[r²SCAN+rVV10] hexagonal Ca6CuSb2 (No. 189): hyperbolic bandwidth = 0.15 eV, average interband ε₂ between 800 and 2500 nm = 22